DFT results

## L12 Rh3Ta in #221, (111) face, 17.8-Å-thick slab
DFT-PBEsol results
surface energy: 2.8 J/m2

## Y3BiTe2 in C2/m
DFT-HSE06 results
volume: 30 Å³/atom

## orthorhombic VAgCs2S4 in #70, W_V, 1 in every 4 substituted
DSH results
remark: doubtful
calculated widest gap near the Fermi level: 2.546 eV

## hexagonal AlNb2TaB8 in #191, W_Ta, 1 in every 4 substituted
MACE-MPA-0 (machine-learned potential) results
substitution energy: 1.6 eV

## trigonal Ga2RhSr6 in #157
DFT-r2SCAN results
lattice constant a: 8.928 Å
lattice constant c: 4.452 Å

## Co3Se4O10Cl2 in C2/m, In substituting for Co (site 1 of 2), 1 in 6
vdW-DF2 results
remark: doubtful: it includes the strain energy of another functional's geometry
substitution energy: -2.2 eV

## monoclinic Al7Ga5 in #12, (100) face, 19.7-Å-thick slab
DFT-PBEsol results
surface energy: 0.8 J/m2

## germanium phosphide, 2D sheet
DFT-HSE06 results
electron affinity: 4.2 eV

## tetragonal AlPt4La2Ge3 in #115, neutral Vac_Pt (site 1 of 3), periodic cell with 30 atoms
r²SCAN+SOC results
density of states within about 0.4 eV of the Fermi level: 0.487 states/eV per atom

## rhombohedral HfCr2CaO6 in #146, neutral Vac_Cr (site 2 of 2), periodic cell with 40 atoms
TM results
net spin moment of the cell: 0.000 μB
largest spin moment on one atom: 2.664 μB

## Ti2MnFePt2Al2 in P-4m2, neutral Ti-on-Fe antisite, 32-atom cell
DFT-PBEsol results
remark: doubtful
density of states within about 0.4 eV of the Fermi level: 0.596 states/eV per atom
spin polarisation near the Fermi level: -4.19 %
net spin moment of the cell: 4.95 μB
largest spin moment on one atom: 1.432 μB

## cubic Mg2Ca6O in #225
HISS results
calculated band gap: 0.0 eV

## orthorhombic Fe2Ti4As3 in #38, (010) face, 5.5-Å-thick slab
r²SCAN+rVV10 results
remark: doubtful: it includes the strain energy of another functional's geometry
surface energy: 2.0 J/m2

## tetragonal Cu5HfSc4 in #123, (110) face, 9.0-Å-thick slab
DFT-PBEsol results
surface energy: 1.5 J/m2

## cubic Cu3AsS4 in #215, Al_As, 1 in every 4 substituted
SCAN+rVV10 results
density of states within about 0.4 eV of the Fermi level: 0.428 states/eV per atom

## FeNi2O4 in Fd-3m
DFT-r2SCAN results
remark: doubtful: two programs disagree under PBEsol
lattice constant a: 8.236 Å